{"formula": "double perovskite Ba2MoO6Zn", "case": "at 4.5 GPa", "xc": "PBE", "theoretical smallest direct gap [eV]": 2.359}
{"formula": "Li4NaS4Tl3", "sg": "P-43m, no. 215", "xc": "PBE", "density [g/cm³]": 4.355, "mean distance to the nearest neighbour [Å]": 2.844, "lattice constant a [Å]": 6.709, "mean distance from the Tl site to its 4 nearest neighbours [Å]": 2.975}
{"formula": "HfPtS4", "sg": "P2/m", "case": "-0.8% biaxial strain in the (001) plane", "xc": "PBE+D3(BJ)", "longest distance from S to its first shell of neighbours [Å]": 2.536, "strain normal to the (001) plane [%]": 0.403}
{"formula": "MoPdSe6Ti", "case": "2D form, +1.2% biaxial strain in its plane", "xc": "SevenNet-l3i5 (machine-learned potential)", "energy relative to the unstrained cell [meV/atom]": 1.687, "mean in-plane stress, positive in tension [N/m]": 0.633}